First-principles data

K₂PtTe₂ (space group Immm) by an optimally tuned hybrid (PBE-based) => short-range HFX fraction α_SR (tuned) 33.6 %, position variance ⟨r²⟩ − ⟨r⟩² of the tuning Wannier function 2.97 Å²
LiMnTiI₆ (space group R3) by r²SCAN+U+rVV10 => mass density 4.81 g/cm³, energy relative to the most stable decomposition products -5 meV atom⁻¹
EuMn₂As₂ (space group P-3m1) by DFT (r2SCAN) => heat of formation -0.94 eV per atom
bismuth oxyiodide (space group P4/nmm) by DFT (PBE) => heat of formation -0.96 eV per atom